Computed values

Formula & Symmetry & System & Theory & Remark & Formation energy [eV per atom] \\
\hline
monoclinic PbZn$_2$N$_2$ & P2/m & - & DFT (PBEsol) & - & 0.50 \\
tetragonal LiBiHf$_2$O$_6$ & P4/mmm & - & DFT (PBE) & - & -2.52 \\
FeNi3B4 & Pm & - & DFT (PBEsol) & - & -0.36 \\
hexagonal Hf$_5$CuSn$_3$ & P6$_3$/mcm & - & SCAN & doubtful: it includes the strain energy of another functional's geometry & -0.46 \\
tetragonal ordered Rb$_{0.5}$K$_{0.5}$PbI$_3$ & P4/mmm & - & DFT (PBE) & - & -1.09 \\
HfMoSe4 & - & sheet & MACE-MPA-0 (machine-learned potential) & - & -0.88 \\
monoclinic HfZr$_4$AlN$_6$ & Pm & - & DFT (PBEsol) & - & -1.79 \\
rhombohedral WSTe & R3m & R3m order with 55% unlike pairs & MACE-MPA-0+D3(BJ) (machine-learned potential) & - & -0.44 \\